Computed values

a Si dangling bond (backed by three O) near the interface of SiO2 on Si0.5Ge0.5(001) strained to Si, 3.2 Å into the amorphous SiO2 from interface 2 | HISS (remark: one site in one model; shallow levels aren't counted) | charge state stable throughout the band gap of Si0.5Ge0.5: 0.00 e
bare C54-phase TiSi2(001), surface Ti atom (bonded to 7 Si, and to O and N of the adsorbate; 0.1 Å above the adsorbate-free surface's top heavy atom) beside intact adsorbed N2O, surface coverage 0.64 nm⁻² | r²SCAN ΔSCF on r²SCAN+rVV10 geometries (remark: its lab check passed, but had no case like this; the thin slab distorts; the surface is metastable, as it has a lower form; its calibration, in a metal, may not carry over; at best metastable, as a reacted form is lower) | Ti 2p3/2 binding energy (referenced to the Fermi level, calibrated to one measured line): 454.12 eV
zinc-blende Ge0.5Si0.5 [F-43m, cubic], Ta replacing Ge, ordered structure, charge state -1, 2 unpaired electrons, free-carrier scattering neglected, defect concentration 1 × 10²⁰ cm⁻³ | PBEsol (partly with r²SCAN force constants) + T-matrix and Boltzmann transport (remark: the same calculation in r2SCAN missed its lab check on dopants that give free carriers; leaves out scattering by the defect's spin or reorientation; from a small supercell, whose images affect the defect strongly; the real, disordered material conducts heat much less well) | κL (300 K, defect mass perturbation only): 47.3 W m-1 K-1 | κL (300 K, defect IFC perturbation only): 44.7 W m-1 K-1
Si(100)-(2×1), with one H on each dimer atom, B atom (in BCl2; bonded to 2 Cl, and to Si of the surface) of the adsorbed product of the step Si-H* + BCl3 → Si-BCl2* + HCl, coverage 0.85 per nm² | r²SCAN on r²SCAN+rVV10 geometries (remark: the product may have lower forms; less sure, as electrons probably drifted into a level that the hole pulls down) | B Bader charge (core-hole state, incl. hole charge): -0.17 e | Bader electrons gained by the adsorbate upon core-hole creation (overestimates the charge transfer): 0.74